compound & functional & remark & result \\
\hline
6H-SiC(0001)–NbIr interface & r2SCAN with HSE06 band edges & this method failed its lab check & electron barrier 0.91 eV; hole barrier 2.00 eV \\
Cd$_{2}$GeAs$_{4}$(100) [Pnma] covered by YH$_{2}$(111) [Fm$\bar{3}$m] & r2SCAN+rVV10 with HSE06 band edges & this method failed a lab check: a barrier's change between two metals on one substrate & electron barrier 0.14 eV; hole barrier 0.59 eV \\
HfTe$_{2}$ contact to monolayer BiOCl & r2SCAN+rVV10 with HSE06 band edges & this method failed a lab check: a barrier's change between two contacts, against spectra & electron barrier 0.079 eV \\
β-Ga$_{2}$O$_{3}$(100)–AuPb$_{2}$ interface & r2SCAN with HSE06 band edges & this method failed its lab check & electron barrier 0.19 eV \\
Cd$_{2}$SeTe(001)–Nb$_{3}$Sn interface & r2SCAN with HSE06 band edges & this method failed its lab check & electron barrier 0.18 eV; hole barrier 0.92 eV \\
PbCl$_{2}$(101) [Pnma] covered by ZrTe$_{2}$(0001) [P$\bar{3}$m1] & r2SCAN+rVV10 with HSE06 band edges & this method failed a lab check: a barrier's change between two metals on one substrate & electron barrier 1.59 eV \\
monolayer Bi2Te3 on Cr(110) & r2SCAN+rVV10 with HSE06 band edges & the sheet didn't stay whole; this method failed a lab check: a barrier's change between two contacts, against spectra & electron barrier -0.838 eV; hole barrier 1.275 eV \\
Cd$_{2}$GeAs$_{4}$(001) [Pnma] covered by Ni$_{3}$Si(110) [Pm$\bar{3}$m] & r2SCAN+rVV10 with HSE06 band edges & this method failed a lab check: a barrier's change between two metals on one substrate & electron barrier 0.63 eV; hole barrier 0.10 eV \\
Pb$_{2}$ZrTiO$_{6}$(110) [I4mm] [perovskite (100)] covered by Ta(110) [Im$\bar{3}$m] & r2SCAN+rVV10 with HSE06 band edges & this method failed a lab check: a barrier's change between two metals on one substrate & electron barrier 0.03 eV; hole barrier 3.09 eV \\
AlGaAs$_{2}$(001)–Mg$_{2}$La interface & r2SCAN with HSE06 band edges & this method failed its lab check & electron barrier 0.43 eV; hole barrier 1.31 eV \\
Pm-3n W(111) on R-3m KHoS2(0001) & r2SCAN+rVV10 with HSE06 band edges & this method failed a lab check: a barrier's change between two metals on one substrate; 4f levels left out & electron barrier 2.87 eV; hole barrier 0.31 eV \\
SrGd$_{2}$O$_{4}$(001) [Pnma] covered by NbAs(001) [I4$_{1}$md] & r2SCAN+rVV10 with HSE06 band edges & this method failed a lab check: a barrier's change between two metals on one substrate; 4f levels left out & electron barrier 2.52 eV; hole barrier 2.57 eV \\
InAlAs$_{2}$(001)–IrSn$_{2}$ interface & r2SCAN with HSE06 band edges & this method failed its lab check & electron barrier 0.79 eV; hole barrier 0.57 eV \\
I41md NbAs(001) on F-43m ZnSe(100) & r2SCAN+rVV10 with HSE06 band edges & this method failed a lab check: a barrier's change between two metals on one substrate & electron barrier 1.78 eV; hole barrier 0.56 eV \\
1T-TaS$_{2}$ contact to monolayer Bi$_{2}$Se$_{3}$ & r2SCAN+rVV10 with HSE06 band edges & this method failed a lab check: a barrier's change between two contacts, against spectra & electron barrier -0.335 eV \\
TiAl on InAlAs2(110) & r2SCAN with HSE06 band edges & this method failed a lab check: a barrier's change between two contacts on one III–V crystal; this method failed a lab check: a barrier's change between two nitrides or other such compounds on Si or Ge & electron barrier 0.54 eV; hole barrier 0.82 eV \\
amorphous Y1O0.91N0.39 on 4H-SiC & r2SCAN with hybrid band edges & a learned potential made the glass; this method failed a lab check: barrier for electrons & electron barrier -0.393 eV \\
TiGe2 on Cd2SeTe(110) & r2SCAN with HSE06 band edges & this method failed a lab check: a barrier's change between two contacts on one III–V crystal; this method failed a lab check: a barrier's change between two nitrides or other such compounds on Si or Ge & electron barrier -0.14 eV; hole barrier 1.24 eV \\
I41md TaAs(001) on P4/nmm SnO(001) & r2SCAN+rVV10 with HSE06 band edges & this method failed a lab check: a barrier's change between two metals on one substrate & electron barrier 0.11 eV; hole barrier 0.12 eV \\
Bi$_{4}$Ge$_{3}$O$_{12}$(110) [I$\bar{4}$3d] covered by Ti$_{5}$Si$_{3}$(10$\bar{1}$0) [P6$_{3}$/mcm] & r2SCAN+rVV10 with HSE06 band edges & this method failed a lab check: a barrier's change between two metals on one substrate & electron barrier 1.37 eV \\
ZnSb(100) [Pbca] covered by YGe$_{3}$(010) [Cmcm] & r2SCAN+rVV10 with HSE06 band edges & this method failed a lab check: a barrier's change between two metals on one substrate & electron barrier 0.63 eV; hole barrier -0.05 eV \\
a-Ti$_{0.8}$Ga$_{0.2}$O$_{1.9}$ on top of 4H-SiC & r2SCAN with hybrid band edges & a learned potential made the glass; this method failed a lab check: barrier for electrons & electron barrier -0.273 eV \\
BiInO$_{3}$(010) [Pna2$_{1}$] covered by NbP(101) [I4$_{1}$md] & r2SCAN+rVV10 with HSE06 band edges & this method failed a lab check: a barrier's change between two metals on one substrate & electron barrier 1.06 eV \\
CdZnTe$_{2}$(110)–PtSi interface & r2SCAN with HSE06 band edges & this method failed a lab check: a barrier's change between two contacts on one III–V crystal; this method failed a lab check: a barrier's change between two nitrides or other such compounds on Si or Ge & electron barrier 0.63 eV; hole barrier 0.84 eV \\
GeSb$_{2}$Te$_{4}$(0001) [R$\bar{3}$m] covered by Sn(100) [I4$_{1}$/amd] & r2SCAN+rVV10 with HSE06 band edges & this method failed a lab check: a barrier's change between two metals on one substrate & electron barrier -0.10 eV; hole barrier 0.22 eV \\
a-Ti$_{0.9}$La$_{0.1}$O$_{1.95}$ on top of GaN & r2SCAN with hybrid band edges & a learned potential made the glass; this method failed a lab check: barrier for electrons & electron barrier 0.819 eV \\
InGaP$_{2}$(001)–AuSn interface & r2SCAN with HSE06 band edges & this method failed its lab check & electron barrier 0.89 eV; hole barrier 0.84 eV \\
Hf5Sn3 on Ga2AsSb(110) & r2SCAN with HSE06 band edges & this method failed its lab check & electron barrier 0.40 eV; hole barrier 0.01 eV \\
β-Ga$_{2}$O$_{3}$(100)–Hf$_{2}$Cu interface & r2SCAN with HSE06 band edges & this method failed its lab check & electron barrier -0.09 eV \\
AuIn$_{2}$(111) contact to monolayer Bi$_{2}$Se$_{3}$ & r2SCAN+rVV10 with HSE06 band edges & this method failed a lab check: a barrier's change between two contacts, against spectra & electron barrier -0.964 eV \\
PbS(100) [Fm$\bar{3}$m] covered by Zr$_{2}$Ni(101) [I4/mcm] & r2SCAN+rVV10 with HSE06 band edges & this method failed a lab check: a barrier's change between two metals on one substrate & electron barrier 0.07 eV \\
PbSe(100) [Fm$\bar{3}$m] covered by WN(10$\bar{1}$0) [P$\bar{6}$m2] & r2SCAN+rVV10 with HSE06 band edges & this method failed a lab check: a barrier's change between two metals on one substrate & electron barrier 0.30 eV; hole barrier -0.14 eV \\